{"formula": "SiGeN2O", "sg": "Cc", "case": "+2% uniaxial strain along [100]", "xc": "PBE", "volume [Å³ per atom]": 13.3}
{"formula": "NaSrTa2O6", "sg": "Cmmm", "case": "-2% biaxial strain in the (001) plane", "xc": "LDA", "density of states within about 0.2 eV of the Fermi level [states/eV per atom]": 0.169, "energy relative to the unstrained cell [meV/atom]": 9.272, "mean in-plane stress, positive in tension [GPa]": -5.943}
{"formula": "hexagonal Ce2Ru3Pt3B4", "sg": "P6/mmm", "case": "ε_[0001] = +1.5%, uniaxial", "xc": "PBEsol", "energy relative to the unstrained cell [meV/atom]": 1.505, "uniaxial stress, positive in tension [GPa]": 1.109}
{"formula": "trigonal FeNiSbI", "sg": "P3m1", "xc": "PBE", "remark": "doubtful: it includes the strain energy of another functional's geometry", "energy of formation [eV per atom]": 0.35}